{"compound": "dimer-reconstructed Si(100)-(2×1) surface with each dimer atom capped by one F", "system": "etch step (*Ge)SiF3 → *GeF + SiF2(g) (SiF2 leaving; once the site has reacted with 2 F2; Ge in place of three of the site's Si neighbours), 1.18 nm² surface cell", "method": "transition-state theory on HSE06-D3(BJ)//r2SCAN+rVV10", "remark": "r2SCAN+rVV10 missed its lab check on barriers; a higher saddle may lie on the way; the products lie above the transition state; the saddle may be that of another motion", "log10(k/s⁻¹) for barrier crossing at 25 °C": -33.0, "log10(k/s⁻¹) for barrier crossing at 250 °C": -12.5, "log10(k/s⁻¹) for barrier crossing at 600 °C": -1.6}
{"compound": "amorphous SiO2 with 4.1 F per nm²", "system": "etch step (*O)2SiF2 + Cl(g) → (*O)SiClF2 + *O• (Cl• breaking the Si-O back bond, from the Si side; once the site has reacted with 1 HF), at a site where one Si atom starts bonded to F at 1.56, F at 1.57, O at 1.60, O at 1.60 Å, 1.45 nm² cell", "method": "transition-state theory on ωB97M-V//r2SCAN+rVV10 with a CCSD(T) cluster correction", "remark": "this method missed its lab check on barriers; one patch of a glass that a learned potential made; one site of one small amorphous model; semilocal DFT tends to lower or remove radicals' barriers; the surface is metastable, as it has a lower form", "log10 of the surface reaction rate constant in s⁻¹ at 25 °C, from the adsorbed state": -15.9, "log10 of the surface reaction rate constant in s⁻¹ at 250 °C, from the adsorbed state": -3.9}
{"compound": "otherwise clean Si(001)-2×1, with its top layer of Ge", "system": "reaction GeH2* → GeH* + H* (decomposition of an adsorbed fragment; the group's H moves to a surface Ge atom that is bonded to its site) bridging neighbouring atoms of two dimers in one row (Ge and Ge), 2.36 nm² cell", "method": "transition-state theory on rev-vdW-DF2//r2SCAN+rVV10", "remark": "r2SCAN+rVV10 missed its lab check on barriers; a lower path may exist; the reference surface relaxed to a lower form", "log10(k/s⁻¹) at 400 °C": 6.5, "log10(k/s⁻¹) at 600 °C": 8.1, "log10(k/s⁻¹) at 800 °C": 9.0, "log10(k/s⁻¹) at 1000 °C": 9.7}